Formula	Space group	Theory	Remark	Enthalpy of formation [eV per atom]
In1 La2 Mg1 N1	P4/mmm	r²SCAN	-	-0.87
F6 In2 Th1	P-62m	SCAN+rVV10	-	-3.26
PtPd2Ga	Fmmm	rMS-RPBEl	doubtful: it includes the strain energy of another functional's geometry	-0.50
Cd1 Hg6 Se5 Te2	R3m	HSE06	-	-0.34
Ge1 In1 Pt5	P4/mmm	TM	-	-0.42
Ge1 O8 P2 Sr1	C2/m	HSE06	-	-2.51
Hf2 N2 O1	C2/m	RPA@r2SCAN	-	-2.26
Au1 Li5 O4	C2/m	RPA@r2SCAN	-	-1.67
Cd2 Mg3 Sr1	P6/mmm	OFR2	-	-0.18
ordered Cd0.75Hg0.25Te	R3m	GGA-PBEsol	-	-0.32
Ba2 Ca1 S3	Immm	HSE06	doubtful: it includes the strain energy of another functional's geometry	-2.24
Ag1 In1 Mg1 Ni1	F-43m	GGA-PBEsol	-	-0.15
Li5 Mn1	Cmmm	HSE06	not the ground state; doubtful: it relaxed to a cell whose proportions differ from the given one's by over 8%	0.08
HfRu2P2	I4/mmm	MACE-MPA-0 (machine-learned potential)	-	-0.79
ordered AlP0.8Sb0.2	I-4	PET-MAD-S 1.6 (machine-learned potential)	-	-0.60
Sc2PdRh	P4/mmm	PET-OMAD-S (machine-learned potential)	-	-0.96
ZnMoS4	P2/c	r2SCAN+rVV10	-	-0.53
Ca1 Nb1 O6 V1	Cm	HSE06	-	-2.85
Ag1 Ca2 Y1	P4mm	mBEEF	-	-0.16
NbGa	Cmcm	BEEF-vdW	-	-0.30
Ag1 S2 Sc1	P3m1	PET-OMAD-S (machine-learned potential)	-	-1.26
Cs2SnHgCl6	R-3	PET-OMAD-S (machine-learned potential)	-	-1.38
Ir2 La2 Zn1	Immm	PET-OMat-S (machine-learned potential)	-	-0.68
ordered Al0.5Ga1.5S2Te	Cm	HSE06	-	-0.76
Cl3 F1 Pt2 Te2	P1	r2SCAN+rVV10	-	-0.75
YCuZnAl2	I4mm	GGA-PBEsol	-	-0.45
Co1 Fe2 Ni1 Pt2	P4mm	HSE06	doubtful: the cell isn't fully relaxed	-0.40
Mg3 Se1 Te5 Zn3	Cm	LDA	doubtful: it includes the strain energy of another functional's geometry	-0.54
TaP2 (tantalum diphosphide)	P6/mmm	LDA	-	0.14
AgGa3	P4/mmm	PBEsol+D3(BJ)	doubtful: it includes the strain energy of another functional's geometry	-0.02
AgInSn2	Pmm2	HSE06	doubtful: it relaxed to a cell whose proportions differ from the given one's by over 8%	0.10
Ba2CaMgZn2Se6	C2/m	rev-vdW-DF2	doubtful: it includes the strain energy of another functional's geometry	-1.50